{"formula": "Au5AgPt2", "sg": "No. 139", "case": "uniaxial [110] strain of -2%", "xc": "PBEsol", "N(E) within ~0.2 eV of EF [states/eV per atom]": 0.434, "energy relative to the unstrained structure [meV/atom]": 0.760, "applied uniaxial stress (σ > 0 for tension) [GPa]": -0.826}